DFT results

| formula | space group | system | theory | result | measured |
|---|---|---|---|---|---|
| Y$_{4}$SbS$_{3}$ | Cmmm | - | DFT-HSE06 | lowest zone-centre optic mode frequency (negative when imaginary) 84.03 1/cm | - |
| LaHgHfAs3 | P21/m | - | MACE-MPA-0 (machine-learned potential) | lowest zone-centre optic mode frequency (negative when imaginary) 33.54 1/cm | - |
| PbSnS$_{2}$ | R-3m | - | DFT-PBEsol | lowest zone-centre optic mode frequency (negative when imaginary) 34.68 1/cm | - |
| SnAs$_{2}$O$_{6}$F$_{2}$ | P-3m1 | - | r²SCAN+D3(BJ) | lowest zone-centre optic mode frequency (negative when imaginary) -119.7 1/cm | - |
| SrNiSi | P4/nmm | +1% biaxial strain parallel to (001) | DFT-PBEsol | lowest zone-centre optic mode frequency (negative when imaginary) 83.58 1/cm | - |
| PtCoO2 | R-3m | +1.2% biaxial strain in the (0001) plane | DFT-r2SCAN | lowest zone-centre optic mode frequency (negative when imaginary) 163.3 1/cm | - |
| ordered Ta$_{0.5}$Nb$_{0.5}$N | Pmm2 | - | DFT-PBEsol | lowest zone-centre optic mode frequency (negative when imaginary) 208.8 1/cm | - |
| Ca$_{2}$SnO$_{4}$ | Imma | - | DFT-r2SCAN | lowest zone-centre optic mode frequency (negative when imaginary) 114.8 1/cm; orientation-averaged phonon thermal conductivity at 300 K 12.69 W/(m·K); κ$_{l}$,avg (300 K, no isotope scattering) 12.87 W/(m·K) | - |
| GeSi$_{2}$ | P2/m | - | DFT-r2SCAN | lowest zone-centre optic mode frequency (negative when imaginary) 78.59 1/cm; orientation-averaged phonon thermal conductivity at 300 K 51.42 W/(m·K); κ$_{l}$,avg (300 K, no isotope scattering) 57.99 W/(m·K) | - |
| Pb$_{3}$GeSSe$_{3}$ | Cm | fixed Pb$_{3}$SnSSe$_{3}$ cell | PET-MAD-S 1.6 (machine-learned potential) | lowest zone-centre optic mode frequency (negative when imaginary) -51.54 1/cm | - |
| CuAu-I Ga$_{0.5}$Al$_{0.5}$As | - | pressurized to 1 GPa | DFT-PBEsol | lowest zone-centre optic mode frequency (negative when imaginary) 80.75 1/cm; orientation-averaged phonon thermal conductivity at 300 K 36.89 W/(m·K); κ$_{L}$ perpendicular to c at 300 K 38.80 W/(m·K); lattice thermal conductivity in the c direction at 300 K 33.09 W/(m·K); κ$_{l}$,avg (300 K, no isotope scattering) 37.39 W/(m·K) | Ga0.5Al0.5As (alloy, F-43m) at ambient pressure: thermal conductivity = 11 W/(m K) (alloy) |
| ScAl$_{3}$Ga$_{2}$N$_{6}$ | P3m1 | - | DFT-PBEsol | lowest zone-centre optic mode frequency (negative when imaginary) 73.68 1/cm; ⟨ε$_{∞}$⟩ 5.474; n$_{avg}$ (long-wavelength limit, mean over directions) 2.340; linear birefringence (e-ray index minus o-ray index) 0.008 | - |
| InAuCu$_{2}$Sn$_{8}$ | I4/mmm | - | DFT-HSE06 | lowest zone-centre optic mode frequency (negative when imaginary) 33.97 1/cm | - |
| Ba$_{2}$MgCd$_{3}$Ge$_{4}$ | C222 | - | PET-OMAD-S (machine-learned potential) | lowest zone-centre optic mode frequency (negative when imaginary) 34.92 1/cm | - |
| Y$_{3}$PtNi$_{2}$ | P4/mmm | - | DFT-HSE06 | lowest zone-centre optic mode frequency (negative when imaginary) 52.37 1/cm | - |
| RaCd2Sb2 | P-3m1 | - | PET-MAD-S 1.6 (machine-learned potential) | lowest zone-centre optic mode frequency (negative when imaginary) 42.99 1/cm | - |